Simulation summary

[HSE06 ΔSCF on r2SCAN+rVV10 geometries] bare MgO(100), surface Mg atom (bonded to 5 O, and to Cl of the adsorbate; 0.1 Å above the adsorbate-free surface's top heavy atom; one of 2 alike) beside intact adsorbed SiH2Cl2, coverage 0.71 per nm² (remark: its lab check passed, but had no case like this; its calibration, in a metal, may not carry over; a bond of the surface opens): Mg 2p3/2 XPS binding energy referred to the vacuum level of the surface before adsorption and calibrated to a single measured peak = 53.91 eV